Within MS-B86bl, the (0001) surface of Ru2Co in P-3m1 (18.9 Å film) (remark: doubtful: the run may have ended in a false, metastable or unconverged electronic or spin state) is found to have a net moment of 0.4 μB per atom. a VIrCoAl(110) slab in F-43m (8.3 Å thick) was studied in r2SCAN (remark: doubtful), where its work function equals 4.7 eV. Within HSE06, CsBrClF in P63mc is found to have a calculated band gap of 4.3 eV. ordered RbLiSe0.5Te0.5 in P4mm was studied in vdW-DF-cx, where its volume equals 29 Å³ per atom.